Computed values

formula	case	functional	remark	result
C occupying one Si site near the interface between (1-100)-oriented 4H-SiC and its SiO2 overlayer	4-coordinated site (all O) in amorphous SiO2, 5.8 Å away from interface 1	HSE	one site in one model; includes a wider rearrangement of the stack; not converged with the cell's size; its depth differs with its charge; this method missed its lab check	thermodynamic charge-state transition energy (+1/0) measured from the valence band top of 4H-SiC 0.01 eV; E_CBM − ε(+1/0) in 4H-SiC 3.13 eV; thermodynamic transition level ε(+1/0) relative to the valence band maximum of amorphous SiO2 2.31 eV; E_CBM(a-SiO2) − ε(+1/0) 5.16 eV
interstitial C near the interface of Al2O3 on 4H-SiC(0001)	0.5 Å into the amorphous Al2O3 from interface 2, the C face, (000-1), of 4H-SiC against Al2O3, bonded to 1 C + 3 Si at charge +2, bonded to 2 Al + 1 C + 1 Si at charge -4	HSE	one site in one model; includes a wider rearrangement of the stack; involves a charge that breaks a bond of the interface's own; not converged with the cell's size; this method missed its lab check	thermodynamic charge-state transition energy (0/-2) measured from the valence band top of 4H-SiC 1.49 eV; E_CBM − ε(0/-2) in 4H-SiC 1.65 eV; thermodynamic transition level ε(0/-2) relative to the valence band maximum of amorphous Al2O3 3.89 eV; E_CBM(a-Al2O3) − ε(0/-2) 1.54 eV